Computed values

With G0W0 with spin-orbit coupling, we obtain for Ir<sub>3</sub>TeBr<sub>7</sub> (No. 156) a theoretical band gap E<sub>g</sub> of 2.22 eV.

Experiment gives Li2B4O7 (tetragonal, I41cd) a formation enthalpy of -3374.4 kJ/mol (298 K). With DFT (r2SCAN), we obtain for Li2B4O7 (C2) a heat of formation of -2.52 eV atom⁻¹.

With r2SCAN+rVV10, we obtain for Ti2NbCu (P4/nmm) a magnetic moment of 0.00 μB per atom.

With r2SCAN+rVV10, we obtain for NaLiGeS3 (Cm) an atomic volume of 22.8 Å³/atom.

Calculations on Li<sub>2</sub>Rh<sub>2</sub>Be<sub>15</sub> (No. 166) with DFT-PBE yield a magnetic moment of 0.00 μB per atom.

In experiments on SiC (6H), the band gap is 3.0 eV (indirect, approximate). Calculations on SiC (R-3m) with DFT-PBE yield a theoretical band gap E<sub>g</sub> of 0.35 eV.

Calculations on TiNb<sub>2</sub>Os<sub>3</sub> (No. 10) with DFT (r2SCAN) yield an atomic volume of 15.6 Å³/atom.

Calculations on NbMoN (No. 129) with DFT-PBE yield an atomic volume of 12.5 Å³/atom.